Calculated properties

With DD-PBE0 on HSE06 geometries, we obtain for carbon substituting for oxygen paired with tantalum substituting for hafnium (C_O–Ta_Hf) in ferroelectric orthorhombic HfO2 (charge 0, spin 1/2, on the O site with 3 Hf at a mean 2.10 Å, about C1 symmetry, nucleus: O with 3 Hf at 2.14 to 2.24 Å and 1 Ta at 2.21 Å, 2.74 Å from the atom with the most spin) (remark: this charge is never the stable one; the electron may be partly the host's own) an isotropic ¹⁷O hyperfine coupling a of -20.7 MHz, an axial ¹⁷O hyperfine coupling b (A∥ = a + 2b) of -6.08 MHz, a quadrupole coupling eQVzz/h of ¹⁷O of -2.20 MHz and a net spin on the atom (in its Voronoi cell) of 0.043 electrons. Calculations on silver substituting for zinc paired with aluminum substituting for zinc (Ag_Zn–Al_Zn) in ZnO (zinc oxide) (charge +1, spin 1/2, about C1 symmetry, nucleus: O with 3 Zn at 1.94 to 1.99 Å and 1 Ag at 2.13 Å, 2.13 Å from the atom with the most spin) with PBEsol on HSE06 geometries yield an isotropic ¹⁷O hyperfine coupling a of -6.85 MHz, an axial ¹⁷O hyperfine coupling b (A∥ = a + 2b) of -15.2 MHz, a quadrupole coupling eQVzz/h of ¹⁷O of -1.34 MHz and a net spin on the atom (in its Voronoi cell) of 0.094 electrons. With r2SCAN on HSE06 geometries, we obtain for tantalum substituting for hafnium (Ta_Hf) in ordered Hf0.5Zr0.5O2 in Pc, no. 7 (polar orthorhombic phase, Hf and Zr in alternate (001) planes, charge -2, spin 1/2, about C1 symmetry, nucleus: O with 2 Hf at 2.13 to 2.26 Å and 2 Zr at 2.15 to 2.25 Å, 3.7 Å from the atom with the most spin) (remark: this charge is never the stable one; in a test radical the isotropic part was over 25% off the all-electron value) an isotropic ¹⁷O hyperfine coupling a of -8.27 MHz and an axial ¹⁷O hyperfine coupling b (A∥ = a + 2b) of -1.69 MHz. Calculations on Ti on Zr's site next to Y on Zr's site in monoclinic ZrO2 in P21/c (charge 0, spin 1/2, about C1 symmetry, nucleus: O with 1 Ti at 2.07 Å and 3 Zr at 2.19 to 2.48 Å, 2.66 Å from the atom with the most spin) with DD-PBE0 on HSE06 geometries (remark: a lower, rearranged state exists) yield an isotropic ¹⁷O hyperfine coupling a of -4.35 MHz, an axial ¹⁷O hyperfine coupling b (A∥ = a + 2b) of -4.56 MHz, a quadrupole coupling eQVzz/h of ¹⁷O of -0.95 MHz and a net spin on the atom (in its Voronoi cell) of 0.024 electrons. With PBEsol on HSE06 geometries, we obtain for Re on Mg's site in MgO in Fm-3m (charge +3, spin 1, about D4h symmetry, nucleus: O with 1 Re at 2.02 Å and 5 Mg at 2.16 to 2.26 Å, 2.02 Å from the atom with the most spin, mean of 2 alike) an isotropic ¹⁷O hyperfine coupling a of -1.30 MHz, an axial ¹⁷O hyperfine coupling b (A∥ = a + 2b) of 5.14 MHz, a quadrupole coupling eQVzz/h of ¹⁷O of -3.16 MHz and a net spin on the atom (in its Voronoi cell) of 0.134 electrons. Calculations on scandium substituting for aluminum (Sc_Al) in alpha-Al2O3 (charge +1, spin 1/2, about C1 symmetry, nucleus: O with 3 Al at 1.85 to 1.95 Å and 1 Sc at 2.04 Å, 2.49 Å from the atom with the most spin) with r2SCAN on HSE06 geometries (remark: in a test radical the isotropic part was over 25% off the all-electron value) yield an isotropic ¹⁷O hyperfine coupling a of -9.82 MHz and an axial ¹⁷O hyperfine coupling b (A∥ = a + 2b) of -11.1 MHz. With hybrid DFT (HSE06), we obtain for germanium substituting for lanthanum paired with germanium substituting for lanthanum (Ge_La–Ge_La) in hexagonal La2O3 in P-3m1, no. 164 (charge +1, spin 1/2, about C1 symmetry, nucleus: O with 1 Ge at 1.80 Å and 3 La at 2.52 to 2.72 Å, 1.8 Å from the atom with the most spin, mean of 2 alike) (remark: this charge is never the stable one) an isotropic ¹⁷O hyperfine coupling a of -40.6 MHz, an axial ¹⁷O hyperfine coupling b (A∥ = a + 2b) of -16.6 MHz, a quadrupole coupling eQVzz/h of ¹⁷O of -5.20 MHz, a field-gradient asymmetry η of 0.17, a net spin on the atom (in its Voronoi cell) of 0.096 electrons and a net s spin on the atom (in its PAW sphere) of 0.005 electrons. With PBEsol on HSE06 geometries, we obtain for beryllium substituting for gallium paired with iron substituting for gallium (Be_Ga–Fe_Ga) in beta-Ga2O3 (charge -1, spin 5/2, on the Ga site with 4 O at a mean 1.84 Å and the Ga site with 6 O at a mean 2.00 Å, about C1 symmetry, nucleus: O with 2 Ga at 1.84 to 1.94 Å and 1 Fe at 1.94 Å, 1.94 Å from the atom with the most spin) an isotropic ¹⁷O hyperfine coupling a of -12.4 MHz, an axial ¹⁷O hyperfine coupling b (A∥ = a + 2b) of -2.20 MHz, a quadrupole coupling eQVzz/h of ¹⁷O of 3.75 MHz and a net spin on the atom (in its Voronoi cell) of 0.183 electrons. Calculations on aluminum substituting for silicon paired with a hydrogen interstitial (Al_Si–H_i) in zircon-type ZrSiO4 (charge +1, spin 1/2, about C1 symmetry, nucleus: O with 1 Si at 1.63 Å and 2 Zr at 2.12 to 2.33 Å, 2.85 Å from the atom with the most spin) with PBEsol on HSE06 geometries yield an isotropic ¹⁷O hyperfine coupling a of -2.21 MHz, an axial ¹⁷O hyperfine coupling b (A∥ = a + 2b) of -5.63 MHz and a net spin on the atom (in its Voronoi cell) of 0.035 electrons. With PBEsol on HSE06 geometries, we obtain for Al on Si's site next to interstitial Li in α-quartz SiO2 in P3221 (charge +1, spin 1/2, about C1 symmetry, nucleus: O with 2 Si at 1.59 to 1.64 Å, 2.58 Å from the atom with the most spin) (remark: HSE06, which gave the structure, may spread the hole too far) an isotropic ¹⁷O hyperfine coupling a of -0.75 MHz, an axial ¹⁷O hyperfine coupling b (A∥ = a + 2b) of -9.04 MHz, a quadrupole coupling eQVzz/h of ¹⁷O of -4.88 MHz and a net spin on the atom (in its Voronoi cell) of 0.054 electrons. With r2SCAN on HSE06 geometries, we obtain for arsenic substituting for germanium paired with silicon substituting for germanium (As_Ge–Si_Ge) in rutile GeO2 in P4_2/mnm, no. 136 (charge 0, spin 1/2, about C2v symmetry, nucleus: O with 2 Ge at 1.86 to 1.88 Å and 1 As at 1.95 Å, 1.95 Å from the atom with the most spin, mean of 2 alike) (remark: this charge is never the stable one; in a test radical the isotropic part was over 25% off the all-electron value) an isotropic ¹⁷O hyperfine coupling a of -114 MHz and an axial ¹⁷O hyperfine coupling b (A∥ = a + 2b) of -10.3 MHz. With hybrid DFT (HSE06), we obtain for an oxygen vacancy defect paired with an yttrium vacancy defect (Vac_O–Vac_Y) in bixbyite Y2O3 (charge 0, spin 1/2, on the Y site with 6 O at a mean 2.28 Å, about C1 symmetry, nucleus: O with 3 Y at 2.28 to 2.39 Å, with the most spin) (remark: this charge is never the stable one) an isotropic ¹⁷O hyperfine coupling a of -42.4 MHz, an axial ¹⁷O hyperfine coupling b (A∥ = a + 2b) of -128 MHz, a quadrupole coupling eQVzz/h of ¹⁷O of -15.4 MHz, a field-gradient asymmetry η of 0.04, a net spin on the atom (in its Voronoi cell) of 0.888 electrons and a net s spin on the atom (in its PAW sphere) of 0.012 electrons. Calculations on oxygen substituting for nitrogen paired with titanium substituting for aluminum (O_N–Ti_Al) in AlN (aluminum nitride) (charge +1, spin 1/2, about Cs symmetry, nucleus: O with 3 Al at 1.90 to 1.93 Å and 1 Ti at 2.10 Å, part of the defect, 2.1 Å from the atom with the most spin) with PBEsol on HSE06 geometries yield an isotropic ¹⁷O hyperfine coupling a of -1.43 MHz, an axial ¹⁷O hyperfine coupling b (A∥ = a + 2b) of -3.80 MHz, a quadrupole coupling eQVzz/h of ¹⁷O of 1.06 MHz and a net spin on the atom (in its Voronoi cell) of 0.039 electrons. Calculations on N on O's site next to Zn on In's site in bixbyite In2O3 in Ia-3 (charge -1, spin 1/2, on the In site with 6 O at a mean 2.19 Å, about C1 symmetry, nucleus: O with 4 In at 2.17 to 2.20 Å, 2.8 Å from the atom with the most spin) with hybrid DFT (HSE06) yield an isotropic ¹⁷O hyperfine coupling a of -11.0 MHz, an axial ¹⁷O hyperfine coupling b (A∥ = a + 2b) of -4.97 MHz, a quadrupole coupling eQVzz/h of ¹⁷O of 1.09 MHz, a field-gradient asymmetry η of 0.28, a net spin on the atom (in its Voronoi cell) of 0.027 electrons and a net s spin on the atom (in its PAW sphere) of 0.002 electrons.